DFT-PBEsol run on Pt₅SnSb (space group P4/mmm), neutral V_Sb, 28-atom cell, from the pure elements finished: defect formation enthalpy ΔHf = 3.13 eV